Calculated properties

[SevenNet-0 (machine-learned potential)] B27 FeB, (001) surface, thickness t = 6.0 Å: surface energy σ = 2.58 J/m²
[PBEsol] Pb6S5Se (C2/m, monoclinic): G_VRH = 32.40 GPa, Young's modulus (Voigt–Reuss–Hill average) = 82.16 GPa, VRH Poisson's ratio = 0.268, longitudinal wave velocity of the polycrystalline aggregate = 3.603 km/s, transverse acoustic velocity vT in polycrystalline form = 2.029 km/s, Debye temperature ΘD from the average sound velocity = 226.7 K
[LDA] Zr2SiGe (P2_1/m, monoclinic), (010) surface, thickness t = 7.7 Å: electron work function = 3.52 eV
[PBEsol] Sn5SiC6 (P31m, trigonal): hole effective mass mh* harmonically averaged over directions = 0.351 m_0, G_VRH = 99.91 GPa, Young's modulus (Voigt–Reuss–Hill average) = 244.7 GPa, maximum phonon frequency at Γ (simulation cell) = 737.7 cm^-1, SiC–SnC mixing energy (P63mc endmembers as reference) = 23.78 meV per atom
[PET-OMAD-S (machine-learned potential)] HfZrCN (R3m, rhombohedral), neutral Hf vacancy defect, 28-atom simulation cell, with respect to the elemental phases: energy of formation = 6.04 eV
[RPBE] HfZr2Ti2N5 (Immm, orthorhombic): density of states N(E) averaged over approximately EF ± 0.4 eV = 0.426 states/eV per atom, HfZr4N5–HfTi4N5 mixing energy (Immm endmembers as reference) = 30.07 meV per atom
[PBE] C (Fd-3m, cubic), (111) surface, H-passivated thin film, t = 14.4 Å: CBM depth below vacuum = 0.81 eV
[PBEsol] LiCdSn (P6_3/mmc, hexagonal): average volume per atom = 21.8 Å³/atom